Simulation summary

formula & system & functional & remark & result \\
\hline
IrSi thermal ALD (surface: Si-terminated IrSi(011), axes: b < a < c, pulse 1: Ir(acac)(CO)$_2$, pulse 2: SiH$_2$I$_2$) & doses: 10 Pa for 2 s then 100 Pa for 10 s, with 5 s purges, acac: acetylacetonate & a mean-field microkinetic model on RPBE//rev-vdW-DF2 (worse than guessing on published processes) & this model missed its lab check; growth from the precursor alone may be false; the precursor already loosens a ligand as it lands; the model has no sink for the precursor's carbon, so any that stays limits growth; some by-products' volatility is assumed; saturation is unsure, as dense layers rebuild the surface; self-limited growth, with solid SiO2 favoured & net Ir growth per cycle (300 °C) 0.97 atoms/nm²; net Si growth per cycle (300 °C) 0.82 atoms/nm² \\
CoCp(CO)2 adsorbed on α-quartz SiO2(0001) with 9.7 geminal silanols per nm² & molecular adsorbate, areal density 0.70 nm⁻² & rev-vdW-DF2//r2SCAN+rVV10 & the same calculation in r2SCAN+rVV10 missed its lab check & adsorption energy (negative if bound) -0.41 eV \\
amorphous InGaZnO4 of low density (4.75 g/cm³) & O atom (bonded to 2 In and 1 Ga at 1.82 to 2.22 Å), defect-free, quenched sample 4 & r2SCAN with semicore states & such values missed their lab check; a learned potential made the glass; the sign means little, as η is near 1 & quadrupole coupling C_Q of ¹⁷O 3.38 MHz \\
the gas-phase protolysis MoOCl4 + H2O2 → MoO(OOH)Cl3 + HCl & - & PW6B95-D3(BJ)//ωB97X-D3(BJ) & the same calculation in ωB97M-V missed its lab check on activation energies & activation enthalpy at 298 K (from separated reactants, singlet path) 24.8 kJ/mol \\